Calculated properties

With r2SCAN meta-GGA, we obtain for a Zn atom (bonded to 4 O; 3.82 Å from the defect) at an O vacancy (charge +2; the missing O was bonded to 1 In, 1 Ga and 1 Zn; nearest metals Zn at 2.0 Å, Ga at 2.3 Å, In at 2.5 Å, Ga at 3.1 Å and Ga at 3.3 Å) in amorphous InGaZnO4 (a-InGaZnO4) (remark: such values missed their lab check; a learned potential made the glass) a QCC C_Q for Zn-67 of -10.3 MHz and a quadrupolar asymmetry parameter ηQ of 0.76.